{"compound": "amorphous SiO2 with 4.1 OH per nm²", "system": "gain peak (mostly the antisymmetric N-C stretch of CH3 bonded to N) in the infrared difference spectrum (after less before, reacting groups only, field normal to the surface, 20 cm-1 line width) of the step O-H* + SiMe2(NMe2)2 → O-SiMe(NMe2)2* + CH4, 1.5 nm² cell", "method": "r2SCAN+rVV10", "remark": "such values missed their lab check in r2SCAN+rVV10; one small patch, and a learned potential made the glass; the product may have lower forms", "harmonic wavenumber [cm-1]": 1199}